Computed values

[HSE] wurtzite AlN in #186, Ge-C pair (GeAl–CN), charge +1, spin 1/2, about Cs symmetry, nucleus: Al with 4 N at 1.88 to 1.93 Å, 4.81 Å from the atom with the most spin (remark: the isotropic part lacks core polarization): principal ²⁷Al hyperfine value (smallest in size) = 1.68 MHz, principal ²⁷Al hyperfine value (middle in size) = 1.86 MHz, principal ²⁷Al hyperfine value (largest in size) = 5.87 MHz
[HSE] tetragonal HfSiO4 in #141, H-Al pair (H_i–Al_Si), charge -1, spin 1/2, about C1 symmetry, nucleus: Al with 4 O at 1.73 to 1.75 Å and 1 H at 1.93 Å, part of the defect, 1.93 Å from the atom with the most spin (remark: this charge is never the stable one; the isotropic part lacks core polarization): principal ²⁷Al hyperfine value (smallest in size) = -21.0 MHz, principal ²⁷Al hyperfine value (middle in size) = -28.0 MHz, principal ²⁷Al hyperfine value (largest in size) = -28.4 MHz